Simulation summary

| compound | space group | case | theory | enthalpy with the I-43d phase taken as zero [meV per atom] |
|---|---|---|---|---|
| β-trisilicon tetranitride | No. 176 | 4 GPa, relaxed from P63/m | PET-MAD-S 1.6 (machine-learned potential) | -72.75 |